Simulation summary

With r2SCAN+rVV10, we obtain for In3GaS4 [R3m] a maximum M2 (longitudinal acoustic mode) of 712.57 10⁻¹⁵ s³/kg, a largest Brillouin scattering figure of merit n⁷p²/ρv of 1562 10⁻⁹ m² s/kg, a pressure coefficient of the mean refractive index of 58.00 10⁻³ per GPa and a maximum stress-optic coefficient of 92.48 per TPa.

Calculations on KC4 [Immm] with r2SCAN+rVV10 yield a D_calc of 1.52 g/cm^3, a decomposition energy ΔEd (compound minus competing phases) of 10 meV/atom, a cohesive energy per atom of 6.38 eV per atom and an electronic DOS g(EF) of 0.29 per eV per atom.

Calculations on RbAlSi7P2 [P21/m] with HSE06 yield a V/N of 22 A^3/atom.

Calculations on SiAs12O20 [I-4] with HSE06 yield a formation energy per atom of -1.3 eV per atom.

Calculations on the (111) surface plane of AsGaGe2Si2 [P2_12_12_1] with r2SCAN (remark: may be polar) yield a γ_surf of 1.1 J/m².

With HSE06, we obtain for Pb2Be4O7 [P63mc] a calculated band gap of 3.7 eV.

With HSE06, we obtain for CaN5OTa3 [Cmcm] a V/N of 12 A^3/atom.

Calculations on Ni2O12S3 [R-3] with r2SCAN+U yield a bulk elastic modulus of 41 GPa.